Calculated properties

When an Al atom occupying a Hg lattice site (site 2 of 2) in Hg2GeTe4 (I-4) (on 1 of 10 sublattice sites) is calculated with SevenNet-0 (machine-learned potential), the substitutional energy is -0.77 eV.

When a neutral Ge vacancy (next to 4 Si) in Ge3Si7C2 (Cm) (36-atom cell) is calculated with GFN1-xTB (tight binding), the DOS within ~0.4 eV of EF is 0.173 states/eV per atom.

We ran BLYP+D3(BJ) on the (010) surface of CN (Pnnm) (7.9 Å film) (remark: doubtful: it includes the strain energy of another functional's geometry) and found that its surface energy is 2.32 J/m².

We ran r²SCAN-L on LaIr2CoAl4 (R-3m) and found that its DOS within ~0.4 eV of EF is 0.430 states/eV per atom.

When the Y2Ni2Cu3(100) surface (C2/m) (13.2 Å thick film) is calculated with r²SCAN, the DOS within ~0.2 eV of EF is 0.511 states/eV per atom.

When the neutral N vacancy in HfTiN2 (I41/amd) (32-atom supercell, referenced to the pure elements) is calculated with WC (remark: doubtful: it includes the strain energy of another functional's geometry), the defect formation enthalpy ΔHf is 3.35 eV.

When alamosite (lead metasilicate) is calculated with HSE, the computed maximum bandgap in the neighbourhood of the Fermi energy is 4.235 eV and the computed occupied-unoccupied gap is 4.235 eV.

We ran HSE on MnCo3 (P-6m2) (remark: doubtful: it includes the strain energy of another functional's geometry) and found that its formation energy from the elements is 0.37 eV/atom.